DFT results

Ti3Pt4 (No. 139) by r²SCAN -> density of states N(E) averaged over approximately EF ± 0.2 eV 0.676 states/eV per atom
Ba2SiGeSe6 (No. 5) by r²SCAN (remark: doubtful) -> orientationally averaged effective hole mass (harmonic average) 0.992 m_0